Task: estimate the r2SCAN+D3(BJ) result for O6SeTe (C2).
Answer: lattice constant a 4.960 Å, b-axis length 8.585 Å, c-axis length 4.959 Å, ρ_calc 5.040 g/cm3, mean NN distance 1.832 Å and β (conventional cell) 109.3 °

Q: What does PBEsol give for Mg3Sn (P63/mmc)?
A: The lattice constant a is 6.266 Å, the c-axis length is 5.197 Å, the ρ_calc is 3.601 g/cm3, the mean NN distance is 3.127 Å and the minimum nearest-neighbour distance is 3.124 Å.